First-principles data

Crystal, Symmetry, experiment, Method, Remark, Result
TaWO4, I41md, -, PET-OMat-S (machine-learned potential), doubtful: it relaxed to a cell whose proportions differ from the given one's by over 8%, elastic constant C44 71.26 GPa; Poisson's ratio (Hill average) 0.332; longitudinal speed of sound in a polycrystal 5.663 km/s; transverse speed of sound in a polycrystal 2.843 km/s; elastic Debye temperature 408.1 K
WZ InP, -, "InP (F-43m): Poisson's ratio 0.36, transverse speed of sound 3.1 km/s; InP (zinc blende, F-43m): microindentation hardness 430 kgf/mm², or 4.22 GPa (20 g load, PMT-3 microhardness tester); InP (zincblende, F-43m): longitudinal speed of sound 5.13 km/s (300 K), Debye temperature 321 K (300 K)", GFN1-xTB (tight binding), -, elastic constant C44 20.21 GPa; Poisson's ratio (Hill average) 0.333; Vickers hardness (empirical estimate) 3.839 GPa; longitudinal speed of sound in a polycrystal 4.737 km/s; transverse speed of sound in a polycrystal 2.368 km/s; elastic Debye temperature 264.6 K